Computed values

SrInB2O6 (R-3); MACE-MPA-0 (machine-learned potential); C44: 27.29 GPa; Poisson's ratio (Voigt–Reuss–Hill average): 0.354; polycrystalline longitudinal sound velocity: 5.570 km s⁻¹; polycrystalline transverse sound velocity: 2.646 km s⁻¹; θD from elastic constants: 376.4 K
cadmium mercury zinc sulfide CdHgZnS3 (P3m1); PET-MAD-S 1.6 (machine-learned potential); C44: 16.21 GPa; Poisson's ratio (Voigt–Reuss–Hill average): 0.365; polycrystalline longitudinal sound velocity: 3.929 km s⁻¹; polycrystalline transverse sound velocity: 1.813 km s⁻¹; θD from elastic constants: 212.1 K